Computed values

Compound & Space group & Functional & Computed minimum direct band gap with spin-orbit coupling [eV] \\
\hline
Rb$_{2}$SnS$_{3}$ & C2/m & r2SCAN+rVV10 & 2.79 \\